Simulation summary

crystal & symmetry & method & remark & result \\
\hline
rhombohedral silver orthotellurate & #148 & r2SCAN + SOC & The undoped crystal's own electrons and holes change the coefficient by 10 μV/K or more up to 10¹⁹ per cm³ at 600 K and up to 10²⁰ at 900 K, and the second set's often at heavier doping and lower temperature too. Those values, of which some even have their sign reversed, hang on the gap, and on giving electrons and holes the same relaxation time. r2SCAN usually makes a gap too narrow. HSE06 gives these bands a gap of 1.20 eV & undoped Seebeck coefficient with scattering by density of states (300 K) -687 μV/K; undoped Seebeck coefficient with scattering by density of states (600 K) -351 μV/K; undoped Seebeck coefficient with scattering by density of states (900 K) -247 μV/K \\
trigonal AgAsTeO$_{6}$ & #163 & r2SCAN + SOC & The undoped crystal's own electrons and holes change the coefficient by 10 μV/K or more up to 10¹⁸ per cm³ at 600 K and up to 10¹⁹ at 900 K, and the second set's often at heavier doping and lower temperature too. Those values, of which some even have their sign reversed, hang on the gap, and on giving electrons and holes the same relaxation time. r2SCAN usually makes a gap too narrow. HSE06 gives these bands a gap of 2.06 eV & undoped Seebeck coefficient with scattering by density of states (600 K) -642 μV/K; undoped Seebeck coefficient with scattering by density of states (900 K) -417 μV/K \\
monoclinic AgGeSiP$_{3}$ & #8 & r2SCAN + SOC & The undoped crystal's own electrons and holes change the coefficient by 10 μV/K or more up to 10²⁰ per cm³ at 300 K, up to 10²⁰ at 600 K and up to 10²⁰ at 900 K, and the second set's often at heavier doping and lower temperature too. Those values, of which some even have their sign reversed, hang on the overlap, and on giving electrons and holes the same relaxation time. r2SCAN can close a real gap. HSE06 gives these bands a gap of 0.31 eV & undoped Seebeck coefficient with scattering by density of states (300 K) -27 μV/K; undoped Seebeck coefficient with scattering by density of states (600 K) -14 μV/K; undoped Seebeck coefficient with scattering by density of states (900 K) -7 μV/K \\
BaS2 & C2/c & r2SCAN + SOC & - & undoped Seebeck coefficient with scattering by density of states (900 K) -1066 μV/K \\
tetragonal copper(I) phosphate & #121 & r2SCAN + SOC & The undoped crystal's own electrons and holes change the coefficient by 10 μV/K or more up to 10²¹ per cm³ at 300 K, up to 10²¹ at 600 K and up to 10²¹ at 900 K, and the second set's often at heavier doping and lower temperature too. Those values, of which some even have their sign reversed, hang on the overlap, and on giving electrons and holes the same relaxation time. r2SCAN can close a real gap. HSE06 gives these bands a gap of 1.26 eV & undoped Seebeck coefficient with scattering by density of states (300 K) -100 μV/K; undoped Seebeck coefficient with scattering by density of states (600 K) -70 μV/K; undoped Seebeck coefficient with scattering by density of states (900 K) -64 μV/K \\
SrAlGeF & P4/nmm & r2SCAN + SOC & The undoped crystal's own electrons and holes change the coefficient by 10 μV/K or more up to 10²⁰ per cm³ at 300 K, up to 10²⁰ at 600 K and up to 10²¹ at 900 K, and the second set's often at heavier doping and lower temperature too. Those values hang on the overlap, and on giving electrons and holes the same relaxation time. r2SCAN can close a real gap. HSE06 gives these bands no gap & undoped Seebeck coefficient with scattering by density of states (300 K) -88 μV/K; undoped Seebeck coefficient with scattering by density of states (600 K) -53 μV/K; undoped Seebeck coefficient with scattering by density of states (900 K) -37 μV/K \\
tetragonal ordered ZnTe$_{0.5}$Se$_{0.5}$ & #122 & r2SCAN + SOC & - & undoped Seebeck coefficient with scattering by density of states (900 K) -907 μV/K \\
TaON & I41md & r2SCAN + SOC & - & undoped Seebeck coefficient with scattering by density of states (900 K) -716 μV/K \\
tetragonal TaMoN & #129 & HSE06 + SOC & - & undoped Seebeck coefficient with scattering by density of states (300 K) 8 μV/K; undoped Seebeck coefficient with scattering by density of states (600 K) 16 μV/K; undoped Seebeck coefficient with scattering by density of states (900 K) 21 μV/K \\
SrPtGe & P213 & r2SCAN + SOC & The undoped crystal's own electrons and holes change the coefficient by 10 μV/K or more up to 10²¹ per cm³ at 300 K, up to 10²¹ at 600 K and up to 10²¹ at 900 K, and the second set's often at heavier doping and lower temperature too. Those values hang on the overlap, and on giving electrons and holes the same relaxation time. HSE06 gives these bands no gap & undoped Seebeck coefficient with scattering by density of states (300 K) 0 μV/K; undoped Seebeck coefficient with scattering by density of states (600 K) 1 μV/K; undoped Seebeck coefficient with scattering by density of states (900 K) 3 μV/K \\
orthorhombic BaSrZnAs$_{2}$ & #36 & HSE06 + SOC & - & undoped Seebeck coefficient with scattering by density of states (600 K) -404 μV/K; undoped Seebeck coefficient with scattering by density of states (900 K) -341 μV/K \\
cubic LiMg$_{2}$Tl & #225 & HSE06 + SOC & - & undoped Seebeck coefficient with scattering by density of states (300 K) 0 μV/K; undoped Seebeck coefficient with scattering by density of states (600 K) 4 μV/K; undoped Seebeck coefficient with scattering by density of states (900 K) 9 μV/K \\